Within r2SCAN, Al4AuPd2Ni [R-3m, #166] is found to have an ε″ (interband, 0.5 eV) of 20, an ε″ (interband, 0.75 eV) of 5.4, an ε″ (interband, 1 eV) of 3.6, an ε″ (interband, 1.25 eV) of 3.9, an ε″ (interband, 1.5 eV) of 3.3 and an ε″ (interband, 2 eV) of 9.8.
Within r2SCAN, Pd8P2Te [C2/m, #12] is found to have an ε″ (interband, 0.5 eV) of 86, an ε″ (interband, 0.75 eV) of 54, an ε″ (interband, 1 eV) of 38, an ε″ (interband, 1.25 eV) of 30, an ε″ (interband, 1.5 eV) of 25 and an ε″ (interband, 2 eV) of 14.
Al3PdHf3Si2 [P-62m, #189] was studied in r2SCAN, where its ε″ (interband, 0.5 eV) equals 63, its ε″ (interband, 0.75 eV) equals 41, its ε″ (interband, 1 eV) equals 36, its ε″ (interband, 1.25 eV) equals 30, its ε″ (interband, 1.5 eV) equals 27 and its ε″ (interband, 2 eV) equals 23.
Within r2SCAN, La2CoPtC [P4/mmm] is found to have an ε″ (interband, 3 eV) of 10 and an ε″ (interband, 5 eV) of 8.4.
In7La [Fm-3m, #225] was studied in r2SCAN, where its ε″ (interband, 0.5 eV) equals 172, its ε″ (interband, 0.75 eV) equals 90, its ε″ (interband, 1 eV) equals 47, its ε″ (interband, 1.25 eV) equals 39, its ε″ (interband, 1.5 eV) equals 36 and its ε″ (interband, 2 eV) equals 19.
In2TiSc [P4/mmm, #123] was studied in r2SCAN, where its ε″ (interband, 0.5 eV) equals 24, its ε″ (interband, 0.75 eV) equals 22, its ε″ (interband, 1 eV) equals 21, its ε″ (interband, 1.25 eV) equals 21, its ε″ (interband, 1.5 eV) equals 24 and its ε″ (interband, 2 eV) equals 15.
Within r2SCAN, NiCoTi2 [P4/mmm, #123] is found to have an ε″ (interband, 0.5 eV) of 89, an ε″ (interband, 0.75 eV) of 41, an ε″ (interband, 1 eV) of 20, an ε″ (interband, 1.25 eV) of 15, an ε″ (interband, 1.5 eV) of 14 and an ε″ (interband, 2 eV) of 12.
Sn3InCa4 [Pmm2, #25] was studied in r2SCAN, where its ε″ (interband, 3 eV) equals 12 and its ε″ (interband, 5 eV) equals 6.0.
Sn3GaPd [C2/m, #12] was studied in r2SCAN, where its ε″ (interband, 0.5 eV) equals 130, its ε″ (interband, 0.75 eV) equals 90, its ε″ (interband, 1 eV) equals 67, its ε″ (interband, 1.25 eV) equals 55, its ε″ (interband, 1.5 eV) equals 46 and its ε″ (interband, 2 eV) equals 32.
Within r2SCAN, Pd4MoNb [Pmmm, #47] is found to have an ε″ (interband, 3 eV) of 31 and an ε″ (interband, 5 eV) of 8.1.
ScHf2Pd2 [P4/mbm] was studied in r2SCAN, where its ε″ (interband, 0.5 eV) equals 68, its ε″ (interband, 0.75 eV) equals 46, its ε″ (interband, 1 eV) equals 48, its ε″ (interband, 1.25 eV) equals 49, its ε″ (interband, 1.5 eV) equals 26 and its ε″ (interband, 2 eV) equals 20.
W2Ru6B [Fm-3m] was studied in r2SCAN, where its ε″ (interband, 0.5 eV) equals 42, its ε″ (interband, 0.75 eV) equals 44, its ε″ (interband, 1 eV) equals 40, its ε″ (interband, 1.25 eV) equals 44, its ε″ (interband, 1.5 eV) equals 54 and its ε″ (interband, 2 eV) equals 51.